BaTeS₃ [No. 62] by r²SCAN+rVV10 => magnetization M 0.00 μB per atom
LiAg2Cl3 [Cmc21] by r2SCAN => magnetization M 0.00 μB per atom
ordered MgSn₀.₅Si₀.₅As₂ [No. 82] by r²SCAN+rVV10 => magnetization M 0.00 μB per atom
Ti6O [P-31c] by r2SCAN => magnetization M 0.00 μB per atom
Cu₅V₂O₁₀ [No. 2] by r²SCAN+U (remark: the magnetic order is undecided) => magnetization M 0.00 μB per atom
LiCo₂O₄ [No. 15] by r²SCAN+U => magnetization M 0.00 μB per atom
CuHg₂BS₄ [No. 82] by r2SCAN => magnetization M 0.00 μB per atom
Ba₃Y₄O₉ [No. 166] by r²SCAN+rVV10 => magnetization M 0.00 μB per atom
Mg₃RuO₆ [No. 148] by r2SCAN => magnetization M 0.20 μB per atom
ScMgIn [No. 194] by r2SCAN => magnetization M 0.00 μB per atom
Ba₄ZnSi₃ [No. 25] by r2SCAN => magnetization M 0.00 μB per atom
Mg₄PdPt [No. 97] by r2SCAN => magnetization M 0.00 μB per atom
YCrB₄ [No. 55] by r²SCAN+rVV10 => magnetization M 0.00 μB per atom
CuAlMo2O8 [C2/c] by r2SCAN => magnetization M 0.00 μB per atom
BaSiO3 [P-1] by r2SCAN => magnetization M 0.00 μB per atom
HoFeAl₅ [No. 123] by r2SCAN (remark: 4f moments left out) => magnetization M 0.00 μB per atom
SrCaP2 [P-62m] by r2SCAN => magnetization M 0.00 μB per atom
YZr₅N₆ [No. 12] by r2SCAN => magnetization M 0.00 μB per atom
Ba₃Al₂O₅F₂ [No. 139] by r2SCAN => magnetization M 0.00 μB per atom
AlGeTe [No. 166] by optB86b-vdW => magnetization M 0.00 μB per atom
Sr₂AuSb [No. 225] by vdW-DF-cx => magnetization M 0.00 μB per atom
PbS₃ [No. 41] by r²SCAN+rVV10 => magnetization M 0.00 μB per atom
CsSbO₃ [No. 148] by r²SCAN+rVV10 => magnetization M 0.00 μB per atom
TiTa₂O₆ [No. 136] by r2SCAN => magnetization M 0.00 μB per atom
sulvanite Cu₃VS₄ by r²SCAN+rVV10 => magnetization M 0.00 μB per atom
GdPdZn₂ [No. 63] by r2SCAN (remark: the magnetic order is undecided) => magnetization M 0.00 μB per atom
Ag₆VF₁₂ [No. 2] by r²SCANh => magnetization M 0.00 μB per atom
Mn₃SnC [No. 221] by r2SCAN => magnetization M 0.00 μB per atom [experiment: saturation moment per atom 0.42 μB (perovskite, ferromagnetic, per Mn atom)]
FeZn₆ [No. 225] by r2SCAN => magnetization M 0.00 μB per atom
Mg₄V₂O₉ [No. 165] by r²SCAN+U => magnetization M 0.00 μB per atom
Ti₄Ta₂C₅ [No. 12] by r2SCAN => magnetization M 0.00 μB per atom
MgCdSeS [P3m1] by HSEsol => magnetization M 0.00 μB per atom